Computed values

interstitial Ni atom in organosilicate glass (SiCOH) with one methyl per three Si atoms, charge 0, mean over cells' lowest sites by PBEsol on r2SCAN geometries (remark: not checked against measurements; the glass is a bond-switching model) -> solution energy (against bulk Ni) 2.89 eV, solution energy (against a free Ni atom) -2.56 eV
attack of two HF molecules in water that cleaves the W–O bond of WO2(OH)-OWO2OH (a molecular model of WO3), 3 further explicit waters, etchant at 1 mol/L, its parts already together, a path on which the metal first binds the new group by ωB97M-V/C-PCM//B3LYP-D4 (remark: this method missed its lab check; includes the metal's uptake of water; the metal may hold too few waters; forms with a further bridge, which can be much lower, were left out) -> Gibbs energy of the product complex relative to the separated reactants (25 °C) -90.3 kJ/mol